Computed values

At the WC level, tetragonal bismuth antimonide [P4/mmm] (initial symmetry Pm) (remark: doubtful: it includes the strain energy of another functional's geometry) shows an energy difference ΔE with respect to the P4/mmm phase of 0.01 meV atom⁻¹.
According to PBE, tetragonal Sn₂ZrTiO₆ [P4mm] (remark: doubtful: it includes the strain energy of another functional's geometry) has an energy difference ΔE with respect to the P4/mmm phase of -110.2 meV atom⁻¹.
According to r2SCAN, monoclinic sodium bismuth titanate [C2/m] has an energy difference ΔE with respect to the P4/mmm phase of 18.76 meV atom⁻¹.
According to MACE-MPA-0 (machine-learned potential), NaLaZr2O6 [Imm2] has an energy difference ΔE with respect to the P4/mmm phase of -37.68 meV atom⁻¹.
At the PBE level, tetragonal Sr₂ZrNbO₆ [P4/mmm] (starting from the P4mm structure) (remark: doubtful: it includes the strain energy of another functional's geometry) shows an energy difference ΔE with respect to the P4/mmm phase of -0.01 meV atom⁻¹.
According to MACE-MPA-0 (machine-learned potential), hexagonal RuIr [P-6m2] has an energy difference ΔE with respect to the P4/mmm phase of -13.98 meV atom⁻¹.
According to r2SCAN, tetragonal Ba₂ZrTiO₆ [P4/mmm] (relaxed from a Pmm2 structure) has an energy difference ΔE with respect to the P4/mmm phase of -0.03 meV atom⁻¹.
According to rigid-ion Morse (force field), tetragonal Sr₂ZrTiO₆ [P4mm] has an energy difference ΔE with respect to the P4/mmm phase of 0.00 meV atom⁻¹.
According to PW91, tetragonal CdCoO₃ [P4/mmm] (starting from the P4/mbm structure) (remark: doubtful: it includes the strain energy of another functional's geometry) has an energy difference ΔE with respect to the P4/mmm phase of 1.25 meV atom⁻¹.
At the rSCAN level, β′-AgZn (remark: doubtful: it includes the strain energy of another functional's geometry) shows an energy difference ΔE with respect to the P4/mmm phase of 0.41 meV atom⁻¹.
At the SevenNet-0 (machine-learned potential) level, rhombohedral Ca₂ZrTiO₆ [R3m] shows an energy difference ΔE with respect to the P4/mmm phase of -43.13 meV atom⁻¹.
At the SevenNet-l3i5+D3(BJ) (machine-learned potential) level, cubic Ba₂SnTiO₆ [Fm-3m] shows an energy difference ΔE with respect to the P4/mmm phase of -11.95 meV atom⁻¹.
According to RPBE, CaSrSn2O6 [Amm2] (remark: doubtful: it includes the strain energy of another functional's geometry) has an energy difference ΔE with respect to the P4/mmm phase of -11.02 meV atom⁻¹.
According to r2SCAN, cubic Sr₂SnTiO₆ [Fm-3m] has an energy difference ΔE with respect to the P4/mmm phase of -9.35 meV atom⁻¹.
According to r2SCAN, tetragonal Sr₂HfTiO₆ [P4mm] (remark: doubtful: it includes the strain energy of another functional's geometry) has an energy difference ΔE with respect to the P4/mmm phase of 0.68 meV atom⁻¹.
According to PBEsol, LiInO2 [R-3m] has an energy difference ΔE with respect to the P4/mmm phase of -263.5 meV atom⁻¹.
At the MS2 level, tetragonal MgIn₃ [P4/mmm] (Cmmm symmetry prior to relaxation) (remark: doubtful: it includes the strain energy of another functional's geometry) shows an energy difference ΔE with respect to the P4/mmm phase of 0.01 meV atom⁻¹.
At the PBEsol level, WMo [Cmmm] (remark: doubtful: it includes the strain energy of another functional's geometry) shows an energy difference ΔE with respect to the P4/mmm phase of 1.96 meV atom⁻¹.
According to LDA, cubic Sr₂InTaO₆ [Fm-3m] (remark: doubtful: it includes the strain energy of another functional's geometry) has an energy difference ΔE with respect to the P4/mmm phase of -55.51 meV atom⁻¹.
At the WC level, cubic ScPb₂TaO₆ [Fm-3m] shows an energy difference ΔE with respect to the P4/mmm phase of -25.22 meV atom⁻¹.
At the PBEsol level, tetragonal PZT 50/50 [P4mm] shows an energy difference ΔE with respect to the P4/mmm phase of -41.98 meV atom⁻¹.
At the SevenNet-l3i5 (machine-learned potential) level, orthorhombic NiCu [Cmmm] shows an energy difference ΔE with respect to the P4/mmm phase of 24.06 meV atom⁻¹.
According to AM05, rhombohedral Pb₂HfTiO₆ [R3m] (remark: doubtful: it includes the strain energy of another functional's geometry) has an energy difference ΔE with respect to the P4/mmm phase of -27.02 meV atom⁻¹.
According to MS2, rhombohedral HfW [R-3m] (remark: doubtful: it includes the strain energy of another functional's geometry) has an energy difference ΔE with respect to the P4/mmm phase of 90.73 meV atom⁻¹.